First-principles data

formula & space group & system & method & remark & result \\
\hline
InN8ScY6 & P2/m, #10 & +0.8% [100] uniaxial strain & r2SCAN meta-GGA & - & average volume per atom 14.1 Å3/atom \\
Ba3NiO4 & R-3c, #167 & +2% strain along the [0001] axis, no transverse cell relaxation & HSE06 hybrid DFT & - & calculated E_gap 3.50 eV \\
Pb3Zn4S5Se2 & R3m & - & HSE06 hybrid DFT & - & calculated E_gap 0.80 eV \\
Sc2SiTe5Y3 & C2/m, #12 & biaxial ε_∥ = -0.8%, (010) plane & HSEsol+SOC & - & calculated E_gap 0.00 eV \\
MoAs2 & C2/m & +3.6% biaxial strain in the (001) plane & PBEsol+DMFT & - & largest long-lived d-shell local moment in the paramagnetic state 0.131 μB; largest instantaneous d-shell moment m_inst 1.762 μB; effective mass enhancement 1.095 \\
Pb5MgSeTe5 & P3m1 & - & GFN1-xTB (tight binding) & without LO-TO splitting & ω_max(Γ) 210 1/cm \\
IrLiSnTi & F-43m, #216 & - & HSE06 hybrid DFT & - & calculated E_gap 1.78 eV \\
C18H10Cl2O2Se2 & P-1, #2 & P = 1 GPa & HSE06+D3 & doubtful & m_e* 4.63 m_e \\
InNb6Sn & Pm-3, #200 & - & r2SCAN meta-GGA & - & unit-cell parameter a 5.305 angstrom; density ρ 8.800 g cm⁻³; average nearest-neighbour interatomic distance 2.712 angstrom \\
VWMnGe & F-43m & - & r2SCAN meta-GGA & not the ground state; doubtful & average volume per atom 13.3 Å3/atom \\
NiPd4In & Cmmm & - & HISS & doubtful: it relaxed to a cell whose proportions differ from the given one's by over 8% & net magnetization 0.17 μB/atom \\
HfSe6Zr2 & P-31c, #163 & biaxial ε_∥ = -1%, (0001) plane & GLLB-SC & - & m_e* 0.49 m_e \\
BaISbSr & R3m, #160 & - & HSE06 hybrid DFT & - & average volume per atom 43.4 Å3/atom \\
Ca3Hf4Sb8Sr & R-3m, #166 & P = 2 GPa & r2SCAN meta-GGA & - & relative volume variation -3.146 % \\
C6FeMnN6Rb2 & Fm-3m, #225 & +1% [111] uniaxial strain & AM05 & - & net magnetization 0.06 μB/atom \\
Cs2KRbSe6 & Cm, #8 & - & HSE06 hybrid DFT & - & average volume per atom 36.7 Å3/atom \\